HSE06 hybrid DFT run on Si (silicon), H_i–H_i complex, minimum-energy configuration at every charge state finished: algebraically smallest eigenvalue of P_ij, the elastic dipole tensor, in the 0 charge state (positive if the crystal expands) = 2.7 eV, middle principal value of the elastic dipole tensor P_ij at q = 0 (positive = expands the crystal) = 3.1 eV, highest principal component of the elastic dipole tensor, P_max (charge state 0, positive for expansion of the host) = 3.1 eV
HISS run on monoclinic hafnium oxide, F_i, spin-polarized, total moment 1 μB at charge state 0 and 0 μB at charge state -1, not the lowest-energy structure but a metastable one at charge state 0 (remark: the host also self-traps holes; such barriers missed their lab check, and real ones can be far lower) finished: E_b (Marcus), hole capture, q = -1 = 0.00 eV
transition-state theory on ωB97M-V//PBE0-D3(BJ) run on the gas-phase reaction PMe3 + HF → PMe2F + CH4 (remark: not checked against measurements; the barrier from the reactants' complex may be much higher) finished: log10 of the reaction frequency per molecule (s⁻¹) in 100 Pa of co-reactant at 200 °C = -23.2, log10 of the reaction frequency per molecule (s⁻¹) in 100 Pa of co-reactant at 300 °C = -18.6, log10 of the reaction frequency per molecule (s⁻¹) in 100 Pa of co-reactant at 400 °C = -15.3
rev-vdW-DF2//r²SCAN+rVV10 run on bare Ru(0001), reaction Ru(EtCp)2 → C14H17Ru* + H* (by C-H scission; Ru(EtCp)2 = bis(ethylcyclopentadienyl)ruthenium) at a full inhibitor layer of benzotriazole (bound by benzotriazole → C6H5N3*; 1.9 per nm²), 1.57 nm² cell (remark: not checked against measurements) finished: energy of the transition state with respect to the separated reactants = -0.32 eV, activation barrier relative to the adsorbed state = 0.63 eV, transition-state energy difference between the inhibited and uninhibited surfaces (inhibited − uninhibited, each at its best site) = 1.52 eV, ΔE, separated reactants → adsorbed products = -0.78 eV
GGA-PBEsol run on Al-rich antiphase domain boundary on (1 1 1), displacement 1/2[1 -1 1], in CsCl-type OsAl (remark: not checked against measurements) finished: γ_APB at μ_Al = μ_Al(elemental) = -0.045 J m-2
PBEsol on r²SCAN geometries run on SiC (silicon carbide) in F-43m, H occupying an interstitial site at an APB on the (110) plane, after a lateral shift from the ideal structure, charge state +1 (remark: not checked against measurements) finished: segregation energy at the lowest-energy site in the fault (negative = bound) = -0.594 eV
ωB97M-V//ωB97X-D3(BJ) run on gaseous Pt(allyl)2, name: bis(allyl)platinum (remark: not checked against measurements) finished: IE_v = 7.88 eV, adiabatic ionisation energy = 7.50 eV
ωB97M-V//ωB97X-D3(BJ) run on electron-induced dipolar dissociation of gaseous GeCl2I into Cl⁻ and GeClI⁺ (remark: not checked against measurements) finished: minimum energy thermochemically required for the reaction at 0 K = 7.91 eV
PBEsol ΔSCF on HSE06 geometries run on pseudomorphic Al0.25Ga0.75As/GaAs(001), Ga atom (bonded to 4 As at 2.45 Å; 2.1 Å into the GaAs from the interface) in a stack (remark: atoms' shifts narrowly missed their lab check; one small model of the interface; the alloy is an ordered stand-in) finished: Ga 2p core-electron binding energy shift (ΔCEBE), with the GaAs interior average set to zero = 0.00 eV, initial-state ΔBE(Ga 2p) vs. mean line in the GaAs interior = 0.00 eV, Ga 2p final-state shift vs. the mean BE inside the GaAs layer = 0.00 eV
r2SCAN meta-GGA run on In-Zn-O in the amorphous phase (In:Zn at. ratio 2:1), O atom (neighbours Zn at 1.97 Å (which has 4 O), In at 2.16 Å (7 O), In at 2.18 Å (5 O), In at 2.21 Å (5 O); 2.51 Å from the defect) at interstitial H (charge -1; as H on metal; nearest metals In at 1.9 Å, In at 1.9 Å, In at 3.0 Å, In at 3.1 Å and In at 3.4 Å) (remark: such values missed their lab check; a learned potential made the glass; the structure isn't a minimum in HSE06; usually not the lowest form at this charge) finished: ¹⁷O quadrupole coupling constant (C_Q) = 1.40 MHz, electric field gradient asymmetry parameter = 0.40
scalar-relativistic r²SCAN run on isolated system of one neutral zinc atom and one neutral hafnium atom, lowest-lying state found, unrestricted orbitals finished: N↑ − N↓ at 1.5 Å separation = 4, N↑ − N↓ at 1.6 Å separation = 4, N↑ − N↓ at 1.8 Å separation = 4, N↑ − N↓ at 2 Å separation = 4, N↑ − N↓ at 2.6 Å separation = 2
LAK on r²SCAN geometries run on amorphous Ga-Zn oxide (Ga:Zn = 1:2), O vacancy holding one H (charge 0; as H on metal; the missing O was bonded to 3 Ga; nearest metals Ga at 1.7 Å, Ga at 1.9 Å, Ga at 2.1 Å, Zn at 2.6 Å and Zn at 3.4 Å) (remark: not checked against measurements; a learned potential made the glass; it may ionize in a larger cell; this form is never the stable one in HSE06) finished: standard deviation of the complete electron paramagnetic resonance line shape from hyperfine coupling to indium, gallium and hydrogen nuclei = 89.4 mT, overall ESR hyperfine broadening from In, Ga and H nuclei (standard deviation σ, single dominant nucleus excluded) = 7.8 mT, spin participation ratio (as a fraction of a cell of about 160 atoms) = 0.040
DD-PBE0 run on O vacancy in a-InGaZnO4 (quench rate 3 K/ps), mean over sites, Fermi level at the conduction band minimum, against ½O2 (remark: a learned potential made the glass; not checked against measurements; some of its traps are shallow in r2SCAN, and may ionise in a larger cell) finished: ΔE_f (charge 0) = 3.56 eV
r²SCAN+rVV10 on r²SCAN geometries run on excess Ru atom in non-crystalline Y2Si2O7, q = +2 e, averaged over the simulation cells (remark: not checked against measurements; a learned potential made the glass) finished: ΔE‡ for 10 Å migration from the lowest-energy site = 3.38 eV
transition-state theory on r²SCAN+rVV10 with rev-vdW-DF2's prefactor run on a single Cl adatom on bare tetragonal W2N(001), of the β-Mo2N type (remark: this method missed its lab check on barriers; the slab's magnetism may be an artefact; the surface is metastable, as it has a lower form) finished: adatom hop rate per path along the easy diffusion direction at 25 °C = 8.1e+09 s⁻¹, adatom hop rate per path along the easy diffusion direction at 100 °C = 2.8e+10 s⁻¹, adatom hop rate per path along the easy diffusion direction at 250 °C = 1.2e+11 s⁻¹
r²SCAN on HSE06 geometries run on α-quartz silica in P3221, O_i–Sn_Si complex, charge +1, spin 1/2, about C1 symmetry, nucleus: Sn with 5 O at 1.88 to 2.24 Å, part of the defect, 2.2 Å from the atom with the most spin finished: Voronoi atomic spin population ρ = -0.003 electrons
HSE06 hybrid DFT run on zinc-blende AlAs in F-43m, Fe on Al's site (remark: a further charge may be stable; this method missed its lab check) finished: highest stable charge q = 0.00 e, q_min (lowest stable charge state) = -1 e
harmonic transition-state theory on RPBE//rev-vdW-DF2 run on SiCl3CH3(ads) → CH3(ads) + SiCl3(ads) on Cu(111) (remark: a lower path, on which other bonds change too, may exist; only an estimate, as no saddle converged; further bonds break past the saddle) finished: log10 of the backward rate constant in site⁻¹ s⁻¹ at 300 °C and unit coverages = 1.5, log10 of the reactive sticking coefficient at 300 °C = -25.9
transition-state theory on r²SCAN+rVV10 run on phosphosilicate glass with one P to eight Si (modelled as Si32P4O74), reaction P-O + HF → P-F + H-O of one molecule with one P-O bond, at one 1.59 Å bond picked for a low product, with the attacked P bonded to 4 O, and the leaving O to 2 P at an angle of 132° to the bond (remark: not checked against measurements; the glass is a bond-switching model; other bonds change too; the highest of 2 saddles; the H passes by way of another atom; rough, as the saddle's unstable mode wasn't resolved; a higher saddle may lie on the way; no tunnelling or back reaction) finished: log10 prefactor (s⁻¹, incl. ZPE term, 25 °C) = 11.6, log₁₀ of the elementary-step rate constant in s⁻¹ once the molecule has reached the bond, at 400 °C = -0.3, log₁₀ of the pseudo-first-order rate constant per bond in s⁻¹, in equilibrium with gas at 1 bar and 400 °C = -1.8, log10 prefactor (s⁻¹, incl. ZPE term, 400 °C) = 11.6, log₁₀ of the elementary-step rate constant in s⁻¹ once the molecule has reached the bond, at 900 °C = 4.8, log₁₀ of the pseudo-first-order rate constant per bond in s⁻¹, in equilibrium with gas at 1 bar and 900 °C = 1.2
HSE06 hybrid DFT run on molybdenum-for-tellurium substitution paired with a neighbouring tellurium vacancy within the same tellurium sublayer of free-standing 1L 2H-MoTe2 (remark: the same atoms are lower as another defect; not checked against measurements) finished: pair binding energy for neutral pair from neutral constituents (energy cost of separating the pair) = 0.56 eV
r2SCAN meta-GGA run on Mg and Ge co-doped wurtzite GaN (25% and 25% of cation sites, respectively), cell and ions relaxed to zero stress, one Ga24Mg12Ge12N48 SQS cell, single ferroelectric domain (remark: not checked against measurements) finished: elastic constant C11 = 311 GPa, elastic constant C12 = 117 GPa, elastic constant C13 = 90 GPa, elastic constant C33 = 328 GPa, elastic constant C44 = 88 GPa
r²SCAN+rVV10//rev-vdW-DF2 run on CH3N(ads) on Mo(110) (remark: the same calculation in rev-vdW-DF2 missed its lab check) finished: E_form (ref. CH4(g), NH3(g), H2(g)) = -0.62 eV
HSE06-D3(BJ)//r²SCAN+rVV10 run on Ge(001)-(2×1) with all other surface sites capped by Cl, reaction BH3(g) → BH2* + H* (dissociative adsorption) at the two atoms of one dimer (bare Ge and bare Ge), in-plane supercell area 2.56 nm² (remark: r2SCAN+rVV10 missed its lab check on barriers) finished: E_a from the adsorbed state = 0.04 eV, E_TS − E(separated reactants) = -1.41 eV
rev-vdW-DF2 run on adsorbed H atom on CO-precovered Rh(111), CO precoverage 5.7 × 10¹⁴ cm⁻², slab cell with a surface area of 1.57 nm² finished: Bader charge on the adsorbate (net) = -0.14 e, adsorption-induced work function shift Δφ = 0.00 eV, upper end of the adsorbate's harmonic vibrational spectrum = 1145 1/cm